Computed values

Within LDA, Sn5Ge3O8 (Cm) (at a pressure of 1 GPa) is found to have a mean atomic volume of 15.1 A^3/atom.